DFT results

1. SrCdAsI [R-3m], -2% biaxial strain in the (0001) plane: PET-OMat-S+D3(BJ) (machine-learned potential) lowest optical phonon frequency at Γ (imaginary shown as negative) 28.51 cm-1
2. Sn2AuI7 [P-1]: r²SCAN highest Γ-point phonon frequency of the simulation cell 185.5 cm-1
3. Zr4CoPd [P4/mmm]: PBEsol+DMFT maximum PM-phase persistent d-shell moment 0.549 Bohr magnetons, largest equal-time local magnetic moment of any d shell 1.515 Bohr magnetons, m*/m_band 1.342
4. Ti3Sc2N4 [P-3m1]: HSE06 (remark: doubtful: it includes the strain energy of another functional's geometry) formation energy -1.79 eV/atom
5. AlMn [Pm-3m], +2% equibiaxial strain in (111): SCAN+rVV10 magnetic moment per atom 1.68 Bohr magnetons per atom
6. Ti2Pd2GeSi [R3m], -1.2% biaxial strain in the (0001) plane: r²SCAN atomic volume 16.7 Å³ per atom
7. NbTaC [P31m]: optB86b-vdW atomic volume 14.0 Å³ per atom
8. Al2Ga4P5Sb [P3m1]: HSE06 lowest optical phonon frequency at Γ (imaginary shown as negative) 42.93 cm-1
9. AuPtCaSr [F-43m]: GGA-PBEsol θD from elastic constants 184.5 K
10. Sr2OPo [P4/nmm]: r²SCAN (remark: without LO-TO splitting) maximum zone-center phonon frequency (no LO-TO splitting) 383 cm-1
11. Mo5W [Cmmm]: PET-OMAD-S (machine-learned potential) atomic volume 15.4 Å³ per atom
12. CrV3Mo2Nb2C4 [I4mm]: TPSS (remark: doubtful: it includes the strain energy of another functional's geometry) E_mix (ref. NbMoCr2C2 and NbMoV2C2, both P4mm) -14.04 meV per atom
13. LaIr2B2C [I4/mmm]: LDA atomic volume 12.7 Å³ per atom
14. SnAg4Sb [P4/mmm], +0.5% equibiaxial strain in (110): LDA DOS within ~0.2 eV of EF 0.317 states/eV per atom, strain energy per atom 0.516 meV per atom, average in-plane normal stress (+ tensile, − compressive) 0.803 GPa
15. Fe2MnGe3 [Cmmm]: GGA-PBEsol lowest optical phonon frequency at Γ (imaginary shown as negative) 135.5 cm-1
16. Al3Ga4InP8 [R3m]: PET-OMat-S (machine-learned potential) κl,avg (300 K) 28.84 W/(m K), κph(300 K) perpendicular to the c axis 36.24 W/(m K), c-axis phonon thermal conductivity κph at T = 300 K 14.04 W/(m K), isotropic average of the lattice thermal conductivity tensor at 300 K in the absence of isotopic disorder 29.56 W/(m K)